First-principles data

compound  symmetry  method  result
ZnCdSe2  P-4m2  PET-OMat-S (machine-learned potential)  lowest ω$_{opt}$(Γ) (< 0 if imaginary) 39.96 1/cm
IrCu$_3$  Pm$\bar{3}$m  SCAN+rVV10  formation energy per atom 0.12 eV per atom